Within HSE06, a neutral Sn vacancy (site 3 of 3) in Sn3ZnO4 (P-1) (32-atom cell) is found to have a calculated largest E_g near the Fermi energy of 1.403 eV and a calculated HOMO-LUMO gap of 0.411 eV.